HfOSc₂ (No. 65) by DFT (PBEsol) => cell volume per atom 16.8 A^3/atom
Pd₃PtSi₈ (No. 221) by DFT (PBEsol) => theoretical band gap 0.00 eV
AsO₂Y₂ (No. 139) by hybrid DFT (HSE06) => average DOS within approximately ±0.2 eV of the Fermi level 0.130 states/eV per atom
Br₂F₂K₂Ni (No. 12) by r2SCAN+rVV10 => maximum local spin moment 1.628 μ_B
CMoNRu (No. 38) by r2SCAN+SOC => theoretical band gap 0.00 eV
AlPt₄Ti (No. 65), +1% biaxial strain in the (001) plane by EAM (force field) (remark: doubtful: it relaxed to a cell whose proportions differ from the given one's by over 8%) => strain energy per atom 1.428 meV per atom, mean in-plane stress σ_∥ (positive = tensile) 1.436 GPa
AlCuSe₃Zn (No. 8) by DFT (PBEsol) => lowest Γ-point phonon frequency excluding acoustic modes (imaginary reported as negative) 56.97 cm-1
GeSiSn₂ (No. 25), at 2 GPa by DFT (PBEsol) => average DOS within approximately ±0.2 eV of the Fermi level 0.062 states/eV per atom